{"compound": "AgSbTe", "space_group": "#62", "method": "HSE06 with spin-orbit coupling", "inversion energy by HSE06 (negative if inverted) [eV]": -0.12}